First-principles data

bare bixbyite Y2O3(111), Cl atom (in Cl3Hf; bonded to Hf) of reacted HfCl4 (split into Cl3Hf (on O and Y) and Cl (on Y)), coverage 0.52 per nm² by r2SCAN+rVV10 (remark: other products may be lower) => bond distance R(Cl–Hf) 2.37 Å, height above the topmost non-hydrogen atom of the adsorbate-free surface 2.9 Å